When Cs2PbF6 (P-3m1) (at 6 GPa) is calculated with r2SCAN, the cell volume per atom is 17.0 Å³/atom. When SrGeNb2O8 (C2/m) is calculated with r2SCAN, the theoretical Eg is 4.42 eV. We ran MACE-MPA-0 (machine-learned potential) on monoclinic Hg3SSe2 (Cc, No. 9) and found that its Debye temperature ΘD from the average sound velocity is 144.1 K. We ran HISS on monoclinic Cd2MgSe2Te (Cm, No. 8) and found that its theoretical Eg is 1.98 eV. When Ti2S (P63/mmc) is calculated with PET-OMAD-S (machine-learned potential) (remark: without LO-TO splitting), the highest phonon wavenumber at q = 0 (without LO–TO splitting) is 368 1/cm. We ran HSE06 on tetragonal ScZn2LiSe4 (I-42m, No. 121) (at 1 gigapascals) and found that its minimum optical phonon frequency ω_min at the Γ point (imaginary modes negative) is 69.17 1/cm. When rhombohedral AgNb2C (R-3m, No. 166) is calculated with LDA, the cell volume per atom is 14.6 Å³/atom. We ran PBEsol on hexagonal ordered Zr2CTe0.5Se0.5 (P-6m2, No. 187) and found that its heat of formation is -1.17 eV atom⁻¹. When rhombohedral AlCdPSe (R3m, No. 160) is calculated with LMBJ, the directionally averaged hole effective mass (harmonic mean) is 0.457 m0. Experiment gives SnPt (P63/mmc) a formation enthalpy of -117 kJ/mol, or -0.607 eV/atom (NiAs type, 298 K). We ran RPA@r2SCAN on niggliite (SnPt) and found that its heat of formation is -0.63 eV atom⁻¹. When cubic CuNb3 (Pm-3n, No. 223) is calculated with mBEEF, the density of states within about 0.2 eV of the Fermi energy is 1.308 states/eV per atom. When trigonal LuMg2As2 (P-3m1, No. 164) is calculated with PBEsol, the cell volume per atom is 21.2 Å³/atom. When orthorhombic Fe2RhRuSr2Si4 (C222, No. 21) is calculated with r2SCAN, the heat of formation is -0.51 eV atom⁻¹. When monoclinic Tl3YLa2Se6 (C2/m, No. 12) is calculated with r2SCAN, the electron band mass is 0.78 m0. We ran TASK on orthorhombic BaTeI (Immm, No. 71) (remark: doubtful) and found that its electron band mass is 0.46 m0. We ran MACE-MPA-0 (machine-learned potential) on cubic GaCa3O (Pm-3m, No. 221) and found that its cell volume per atom is 22.2 Å³/atom.